- Sr2Cu2TeO6Br2 (space group P21/c), at 600 K: r²SCAN κ<sub>ph</sub> ∥ a 0.47 W/m·K, κ<sub>L</sub>,b 1.2 W/m·K, phonon thermal conductivity parallel to c 0.85 W/m·K